First-principles data

r²SCAN on HSE06 geometries gives a Sr–Ta defect pair (Sr_Zr–Ta_Zr) in m-zirconium oxide (charge -2, spin 1/2, about C1 symmetry, nucleus: Zr with 7 O at 1.99 to 2.32 Å, 3.92 Å from the atom with the most spin) (remark: not checked against measurements) a ⁹¹Zr nuclear quadrupole coupling constant (NQCC) of -35.5 MHz.

HSE06 hybrid DFT predicts that a W–vacancy defect pair (W_Hf–V_O) in ordered Hf0.5Zr0.5O2 [No. 7] (polar orthorhombic phase, Hf and Zr in alternate (001) planes, charge +1, spin 1/2, on the O site with 2 Hf and 2 Zr at a mean 2.19 Å, about C1 symmetry, nucleus: Zr with 7 O at 2.02 to 2.27 Å, 3.44 Å from the atom with the most spin) (remark: not checked against measurements; the sign means little, as η is near 1) has a ⁹¹Zr nuclear quadrupole coupling constant (NQCC) of -20.0 MHz and an electric field gradient asymmetry parameter of 1.

HSE06 hybrid DFT gives a vacancy–vacancy defect pair (V_O–V_O) in zircon-type ZrSiO4 (charge -3, spin 1/2, about C1 symmetry, nucleus: Zr with 6 O at 2.13 to 2.72 Å and 1 Zr at 3.09 Å, 3.09 Å from the atom with the most spin) (remark: not checked against measurements) a ⁹¹Zr nuclear quadrupole coupling constant (NQCC) of -36.7 MHz and an electric field gradient asymmetry parameter of 0.24.